compound & symmetry & case & measured & method & result \\
\hline
CaPb3F8 & Pm-3m & - & - & PBEsol, harmonic & minimum PBEsol ω$_{opt}$ at Γ (< 0 if imaginary) 57 1/cm; PBEsol wavenumber of the highest mode at q = 0 with no LO-TO correction 345 1/cm; lowest phonon frequency at cell-doubling q-points (PBEsol, negative if imaginary) 44 1/cm; largest imaginary phonon frequency from PBEsol (shown as negative, 0 if none) 0 1/cm; PBEsol highest phonon frequency ω$_{max}$ 358 1/cm; average phonon wavenumber in GGA-PBEsol 173 1/cm \\
cesium yttrium zinc selenide (CsYZnSe$_3$) & Cmcm, #63 & element: Cs & - & PBEsol, harmonic & minimum PBEsol ω$_{opt}$ at Γ (< 0 if imaginary) 33 1/cm; PBEsol wavenumber of the highest mode at q = 0 with no LO-TO correction 236 1/cm; lowest phonon frequency at cell-doubling q-points (PBEsol, negative if imaginary) 15 1/cm; largest imaginary phonon frequency from PBEsol (shown as negative, 0 if none) 0 1/cm; PBEsol highest phonon frequency ω$_{max}$ 242 1/cm; average phonon wavenumber in GGA-PBEsol 122 1/cm \\
cubic NbC & - & element: Nb & zone-centre TO phonon 17 THz, or 567 cm⁻¹ (zone-centre optical mode, TO and LO not distinguished) & PBEsol, harmonic & minimum PBEsol ω$_{opt}$ at Γ (< 0 if imaginary) 542 1/cm; PBEsol wavenumber of the highest mode at q = 0 with no LO-TO correction 542 1/cm; lowest phonon frequency at cell-doubling q-points (PBEsol, negative if imaginary) 115 1/cm; largest imaginary phonon frequency from PBEsol (shown as negative, 0 if none) 0 1/cm; PBEsol highest phonon frequency ω$_{max}$ 658 1/cm; average phonon wavenumber in GGA-PBEsol 388 1/cm \\
lithium thulium copper oxide (Li$_4$TmCuO$_4$) & C2/m, #12 & - & - & PBEsol, harmonic & minimum PBEsol ω$_{opt}$ at Γ (< 0 if imaginary) 84 1/cm; PBEsol wavenumber of the highest mode at q = 0 with no LO-TO correction 650 1/cm; lowest phonon frequency at cell-doubling q-points (PBEsol, negative if imaginary) -15 1/cm; largest imaginary phonon frequency from PBEsol (shown as negative, 0 if none) -28 1/cm; PBEsol highest phonon frequency ω$_{max}$ 725 1/cm \\
Cs3GaTe3 & P63/m & - & - & PBEsol, harmonic & minimum PBEsol ω$_{opt}$ at Γ (< 0 if imaginary) 14 1/cm; PBEsol wavenumber of the highest mode at q = 0 with no LO-TO correction 239 1/cm; lowest phonon frequency at cell-doubling q-points (PBEsol, negative if imaginary) 7 1/cm; largest imaginary phonon frequency from PBEsol (shown as negative, 0 if none) 0 1/cm; PBEsol highest phonon frequency ω$_{max}$ 248 1/cm; average phonon wavenumber in GGA-PBEsol 75 1/cm \\
Y-Rh compound YRh$_5$ & P6/mmm, #191 & element: Y & - & PBEsol, harmonic & minimum PBEsol ω$_{opt}$ at Γ (< 0 if imaginary) -51 1/cm; PBEsol wavenumber of the highest mode at q = 0 with no LO-TO correction 284 1/cm; lowest phonon frequency at cell-doubling q-points (PBEsol, negative if imaginary) -79 1/cm; largest imaginary phonon frequency from PBEsol (shown as negative, 0 if none) -79 1/cm; PBEsol highest phonon frequency ω$_{max}$ 308 1/cm \\
PdAs & Fm-3m & - & - & PBEsol, harmonic & minimum PBEsol ω$_{opt}$ at Γ (< 0 if imaginary) 115 1/cm; PBEsol wavenumber of the highest mode at q = 0 with no LO-TO correction 115 1/cm; lowest phonon frequency at cell-doubling q-points (PBEsol, negative if imaginary) -93 1/cm; largest imaginary phonon frequency from PBEsol (shown as negative, 0 if none) -93 1/cm; PBEsol highest phonon frequency ω$_{max}$ 175 1/cm \\
mercury oxide (HgO) & C2/c, #15 & - & - & PBEsol, harmonic & minimum PBEsol ω$_{opt}$ at Γ (< 0 if imaginary) 58 1/cm; PBEsol wavenumber of the highest mode at q = 0 with no LO-TO correction 580 1/cm; lowest phonon frequency at cell-doubling q-points (PBEsol, negative if imaginary) 19 1/cm; largest imaginary phonon frequency from PBEsol (shown as negative, 0 if none) 0 1/cm; PBEsol highest phonon frequency ω$_{max}$ 656 1/cm; average phonon wavenumber in GGA-PBEsol 230 1/cm \\
Er$_2$Si$_2$O$_7$ & C2/m, #12 & - & - & PBEsol, harmonic & minimum PBEsol ω$_{opt}$ at Γ (< 0 if imaginary) 88 1/cm; PBEsol wavenumber of the highest mode at q = 0 with no LO-TO correction 1066 1/cm; lowest phonon frequency at cell-doubling q-points (PBEsol, negative if imaginary) 55 1/cm; largest imaginary phonon frequency from PBEsol (shown as negative, 0 if none) 0 1/cm; PBEsol highest phonon frequency ω$_{max}$ 1131 1/cm; average phonon wavenumber in GGA-PBEsol 435 1/cm \\
NaCl-type YS & - & element: Y, at: L & - & PBEsol, harmonic & minimum PBEsol ω$_{opt}$ at Γ (< 0 if imaginary) 299 1/cm; PBEsol wavenumber of the highest mode at q = 0 with no LO-TO correction 299 1/cm; lowest phonon frequency at cell-doubling q-points (PBEsol, negative if imaginary) 97 1/cm; largest imaginary phonon frequency from PBEsol (shown as negative, 0 if none) 0 1/cm; PBEsol highest phonon frequency ω$_{max}$ 299 1/cm; average phonon wavenumber in GGA-PBEsol 201 1/cm \\
magnesium aluminum germanide (MgAl$_2$Ge$_2$) & P-3m1, #164 & element: Ge & - & PBEsol, harmonic & minimum PBEsol ω$_{opt}$ at Γ (< 0 if imaginary) 92 1/cm; PBEsol wavenumber of the highest mode at q = 0 with no LO-TO correction 311 1/cm; lowest phonon frequency at cell-doubling q-points (PBEsol, negative if imaginary) 34 1/cm; largest imaginary phonon frequency from PBEsol (shown as negative, 0 if none) 0 1/cm; PBEsol highest phonon frequency ω$_{max}$ 343 1/cm; average phonon wavenumber in GGA-PBEsol 190 1/cm \\
thallium copper thorium telluride (TlCuThTe$_3$) & Cmcm, #63 & - & - & PBEsol, harmonic & minimum PBEsol ω$_{opt}$ at Γ (< 0 if imaginary) 16 1/cm; PBEsol wavenumber of the highest mode at q = 0 with no LO-TO correction 163 1/cm; lowest phonon frequency at cell-doubling q-points (PBEsol, negative if imaginary) -12 1/cm; largest imaginary phonon frequency from PBEsol (shown as negative, 0 if none) -12 1/cm; PBEsol highest phonon frequency ω$_{max}$ 175 1/cm \\